Computed values

Compound & Space group & Theory & Remark & Result \\
\hline
BaMoAgP3 & P2 & DFT (r2SCAN) & the magnetic order is undecided & largest atomic moment 0.24 μB; magnetisation 0.03 T; size of the spin polarisation at Fermi level 2 %; lead of parallel spins over the best other order 0.0 meV per magnetic atom \\
Sr2LaGaS5 & Pnma & DFT (r2SCAN) & - & formation energy -2.02 eV per atom \\
CuBe4O5 & Ama2 & r2SCAN+U & - & shear modulus 111 GPa; Young's modulus 285 GPa \\
LaTaTcO6 & P1 & DFT (r2SCAN) & - & net magnetic moment 0.00 μB per atom \\